DFT results

Compound & Symmetry & System & Theory & Remark & Result \\
\hline
amorphous InGaZnO4 (cooled at 270 K/ps) & - & O atom (bonded to 2 Ga and 1 Zn; 2.63 Å from the defect) at an O vacancy holding one H (charge +1; as H on metal; the missing O was bonded to 1 In and 3 Zn; nearest metals Zn at 1.9 Å, Zn at 2.3 Å, In at 2.6 Å, Zn at 2.9 Å and Ga at 3.2 Å) & HSE06 on r2SCAN geometries & such values missed their lab check; a learned potential made the glass; includes a lasting rearrangement of the glass & ¹⁷O C_Q 6.10 MHz \\
the reaction SiCl2OCH(CH2N(CH3)2)(CH3)* → dmap* + SiCl2* on Si-terminated NiSi2(111) & - & dmap: 1-dimethylamino-2-propoxide & r2SCAN+rVV10//rev-vdW-DF2 & the same calculation in rev-vdW-DF2 missed its lab check & activation energy (Ea) relative to the adsorbed reactant state 0.65 eV \\
monoclinic hafnia & P2_1/c, No. 14 & interstitial Cu, in its lowest form at each charge & DD-r2SCAN & the supercell may bias an open shell's anisotropy; not checked against measurements & strain derivative of the defect formation energy, dE_f/dε, for biaxial tension in the (001) plane, q = +2, EF at the VBM -114 meV/%; formation energy change per unit tensile strain under [100] uniaxial stress, q = +2, EF at the valence band maximum -25 meV/% \\
GaAs (space group F-43m) doped with 6.9×10²⁰ cm⁻³ Ge occupying 3.12% of the As sublattice & - & periodic array of neutral dopants, at the undoped r2SCAN lattice, no spin-orbit coupling & r²SCAN & not checked against measurements & energy of the VBM above the Fermi level for the undoped host at the same hole concentration, assuming rigid bands 0.225 eV; DOS(EF) of the pristine host under equivalent rigid-band hole doping 4.7e+21 per eV per cm³ \\
the gas-phase dissociative electron attachment e⁻ + MoO(NH2) → Mo(NH2)⁻ + O & - & - & B2GP-PLYP-D3(BJ)//ωB97X-D3(BJ) & not checked against measurements & thermodynamic threshold (T = 0 K) 6.24 eV \\
first intermediate in the aqueous cleavage of the Ge-O bond of Ge(GeH3)3-OH (a cluster model of germanium) by HF2⁻ & - & 3 further explicit waters, etchant at 1 mol/L, associative path; at this point: adduct & ωB97M-V/SMD//B3LYP-D4 & - & Ge(central)–O(leaving) Wiberg index 0.17; partial charge on the central Ge from IAO population analysis 0.48 e; IAO atomic charge on the departing O atom -0.80 e; Wiberg bond index of the newly formed Ge–F bond 0.47 \\
0.25 ML O(fcc)/Ir(111)-(2×2) & - & C atom (in C2H5; bonded to 3 H and C) of reacted ZnEt2 (split into C2H5Zn (on Ir) and C2H5 (on Ir)), coverage 0.98 per nm² & r2SCAN ΔSCF on r2SCAN+rVV10 geometries & its lab check passed, but had no case like this; other products may be lower & C 1s XPS peak position on a Fermi-referenced binding-energy scale calibrated with one measured line 283.30 eV \\
initially clean m-ZrO2(-111) with an adsorbed HBr density of 3.0 × 10¹⁴ cm⁻² & - & 1.33 nm² cell & HSE06//r2SCAN+rVV10 & a rebuilt layer, which a real surface needn't reach & HOMO level of the slab relative to vacuum -7.59 eV; E_LUMO − E_vac of the slab -2.90 eV \\
amorphous SiO2 with 4.1 OH per nm² & - & reaction O-[C3H9Si]* + AlEt3 → O-AlEt2* + [C3H9Si]Et (AlEt3 = triethylaluminium) at a full inhibitor layer of (dimethylamino)trimethylsilane (bound by SiMe3(NMe2) + H* → SiC3H9* + C2H7N; 2.8 per nm²), less one molecule per cell,, 1.45 nm² cell, gas at 10 Pa & transition-state theory on optB88-vdW//r2SCAN+rVV10 & not checked against measurements; one patch of a glass that a learned potential made; the slab has a lower form; with estimated vibrations & log10 of the net rate per site in s⁻¹ at 150 °C, ignoring competing reactions -17.7; log10 of the net rate per site in s⁻¹ at 250 °C, ignoring competing reactions -14.7; log10 of the net rate per site in s⁻¹ at 350 °C, ignoring competing reactions -12.7 \\
gaseous MnCp(CO)2(N2) & - & - & PBE0-D3(BJ) & - & electric dipole moment 3.01 D; E_HOMO -6.49 eV; computed frontier orbital energy gap 5.91 eV; ZPVE 294.5 kJ mol⁻¹; molar entropy under standard conditions of pressure, 298 K 430 J/(mol K); harmonic frequency of the mode with the highest IR intensity 2053 cm^-1 \\
adsorbate-free CoSi2(111) cut to expose an intact Si-Co-Si sandwich layer & - & C atom (bonded to 3 H, and to Si of the surface) of intact adsorbed CH3, coverage 0.91 per nm² & RPBE ΔSCF on r2SCAN+rVV10 geometries & not checked against measurements & C 1s binding energy shift relative to C bonded to 4 H in gas-phase CH4, with the work function of the adsorbate-free surface added -2.51 eV \\
clean GaN(10-10) with one Al atom substituted at the nearest same-type surface site not bonded to the reaction site & - & reaction NH3(g) → NH2* + H* (dissociative adsorption; NH2 goes to the Ga atom and H to the N atom) at two bonded surface atoms (bare Ga and bare N), 1.32 nm² cell & HSE06-D3(BJ)//r2SCAN+rVV10 & not checked against measurements; the adsorbed state is at another site & reactant adsorption energy (negative if bound) -1.99 eV \\
an interstitial O2 molecule in amorphous In-Ga-Zn oxide (In:Ga:Zn = 2:1:1) & - & Fermi level at the conduction band minimum, against O2 gas & r²SCAN & a learned potential made the glass; not checked against measurements, and a related check on crystals missed; without dispersion & standard deviation of the defect formation energy over void-adjacent sites (q = 0) 0.49 eV; standard deviation of the defect formation energy over void-adjacent sites (q = -1) 0.28 eV; standard deviation of the defect formation energy over void-adjacent sites (q = -2) 0.29 eV \\
surface reaction cyclo[CH(SiI2)CHCHCHCH](ads) → cyclo[CH(SiI)CHCHCHCH](ads) + I(ads) on tetragonal MoSi2(112) (Si termination) & - & - & harmonic transition-state theory on RPBE//rev-vdW-DF2 & the surface itself rearranges & 200 °C forward rate constant, log10(k/s⁻¹) 7.9; 300 °C forward rate constant, log10(k/s⁻¹) 8.7; 400 °C forward rate constant, log10(k/s⁻¹) 9.2; log10(k_rev/s⁻¹) at 300 °C, per site at unit coverages 3.1 \\
cubic OsAl & Pm-3m, No. 221 & r2SCAN structure & LAK & - & vF (Fermi-surface average) 8.34 ×10⁵ m/s \\
elementary step Rh(C2H5)Cl2* → RhCl2* + C2H5* on RhAl(110) with mixed Al/Rh termination & - & - & RPBE//rev-vdW-DF2 & this method puts whole depositions too far uphill & reaction energy with each species adsorbed separately -0.03 eV \\